Computed values

formula & symmetry & case & functional & remark & result \\
\hline
ZrFe & #221 & neutral vacant Fe site (Va_Fe), 32-atom host supercell & r2SCAN & - & N(E) within ~0.4 eV of EF 0.895 states/eV per atom; spin polarization P close to the Fermi level -32.86 %; largest on-site spin moment 1.765 Bohr magnetons \\
In₂GaN₃ & #20 & neutral vacant N site (Va_N) (next to 2 Ga and 2 In), relative to the pure elements, supercell of 24 atoms & HSE06 & doubtful: it includes the strain energy of another functional's geometry & E_form 2.25 eV \\
Mg₃Y₃AuCu₂(10-10) & #189 & 12.8 Å slab & v2-sregTM & - & N(E) within ~0.2 eV of EF 0.925 states/eV per atom \\
AgAl₃As₂Se₂ & #115 & S substitutional on Se (S_Se), site fraction 1/8 & HSE06 & - & calculated largest Eg near the Fermi energy 2.062 eV; calculated ε(lowest unoccupied) − ε(highest occupied) 2.062 eV \\
Sc₄Au₂CuGa & #166 & Zn substitutional on Ga (Zn_Ga), site fraction 1/4 & HISS & - & N(E) within ~0.4 eV of EF 0.442 states/eV per atom \\
CoNi₄(001) & #87 & 6.9 Å slab & mBEEF & - & magnetization M 0.97 Bohr magnetons per atom \\
Ta₂PdSe₆ & #12 & neutral vacant Ta site (Va_Ta), relative to the pure elements, supercell of 27 atoms & TM & doubtful: it includes the strain energy of another functional's geometry & E_form 5.25 eV \\
MnPtF₆ & #148 & - & PBEsol+DMFT & not the ground state & largest long-lived d-shell local moment in the paramagnetic state 4.858 Bohr magnetons; largest instantaneous d-shell magnetic moment 4.872 Bohr magnetons \\
SrGe₂O₅ & #2 & - & r2SCAN & - & lattice parameter a 5.566 Å; unit-cell edge length b 5.632 Å; unit-cell parameter c 6.932 Å \\
CaPd₇ & #225 & neutral vacant Pd site (Va_Pd) (next to 12 Pd), in the palladium-rich limit, using a cell of 32 atoms & BEEF-vdW & - & E_form 1.86 eV \\
CsHg₂TlTe₃Se & #1 & - & r2SCAN & - & mean atomic volume 40.7 Å³ per atom \\
K₂Ag₂TiSe₄ & #21 & neutral vacant Ti site (Va_Ti), relative to the pure elements, supercell of 36 atoms & PBEsol & doubtful & E_form 6.53 eV \\
SrIrRh₂Ga₄ & #166 & Na substitutional on Sr (Na_Sr), site fraction 1/4 & OFR2 & - & N(E) within ~0.4 eV of EF 0.373 states/eV per atom \\
Ba₃Ru₂NiO₉ & #164 & neutral vacant Ba site (Va_Ba) (site 2 of 2), 30-atom host supercell & optB88-vdW & not the ground state; doubtful: the moment doesn't fit the electron count, so bands are partly filled on this k-mesh & calculated ε(lowest unoccupied) − ε(highest occupied) 0.000 eV \\
AuAg₅(110) & #123 & 6.1 Å slab & PBEsol & - & surface energy per unit area 1.16 J m⁻² \\
B₄P₂AsSb & #8 & Sn substitutional on As (Sn_As), site fraction 1/4 & PET-OMat-S+D3(BJ) (machine-learned potential) & - & substitution energy 1.50 eV \\
Cs2As3 & Fmmm & Si substituting for As (site 2 of 2), 1 in 18 & r2SCAN & - & substitution energy 0.98 eV \\
Ba₄Bi₂O(100) & #107 & 10.4 Å slab & r2SCAN & - & conduction band minimum below the vacuum level 1.80 eV \\
hexagonal-diamond Ge & - & Be substitutional (Be_Ge), doped with 25% beryllium & rev-vdW-DF2 & - & optical reflectivity at a wavelength of 589 nm 24.72 %; RI at 589 nm 2.260; extinction coefficient k at 589 nm 1.175; RI at 193 nm 1.022; extinction coefficient k at 193 nm 2.373 \\
MgCd4Hg3S8 & P3m1 & neutral Cd vacancy (site 4 of 4), 48-atom cell & r2SCAN & - & mean outward relaxation of the nearest neighbours around the defect -0.067 Å; maximum atomic displacement in the host lattice 0.169 Å \\
B1 ZnO & - & Na substitutional on Zn (Na_Zn), site fraction 1/27 & r2SCAN & doubtful & net spin magnetic moment per cell 0.998 Bohr magnetons \\
La₃CuSiS₇ & #173 & As substitutional on S (As_S) (site 3 of 3), site fraction 1/28 & r2SCAN & - & lattice parameter a 10.38 Å; unit-cell parameter c 5.859 Å; mean shortest interatomic distance from the doping site 2.325 Å; atomic volume change ΔΩ/Ω0 0.375 % \\
Cs₂AuSb & #63 & neutral Sb-on-Au antisite (Sb_Au), relative to the pure elements, supercell of 32 atoms & MACE-MPA-0 (machine-learned potential) & - & E_form 0.76 eV \\
GaSiSn₂Bi₂ & #6 & - & r2SCAN & - & N(E) within ~0.4 eV of EF 0.432 states/eV per atom; GH 9.53 GPa; aggregate Young's modulus Y (VRH) 25.60 GPa; Poisson's ratio from the Hill-averaged bulk and shear moduli 0.343; polycrystalline longitudinal sound velocity 2.261 km s⁻¹; polycrystalline shear wave velocity 1.106 km s⁻¹ \\